First-principles data

## orthorhombic Pb5C4Ge (space group #44)
WC results
remark: doubtful: it includes the strain energy of another functional's geometry
ΔH_f: 1.28 eV atom⁻¹

## orthorhombic PbTiTe3 (space group #38)
MACE-MPA-0 (machine-learned potential) results
remark: doubtful: it relaxed to a cell whose proportions differ from the given one's by over 8%
ΔH_f: -0.36 eV atom⁻¹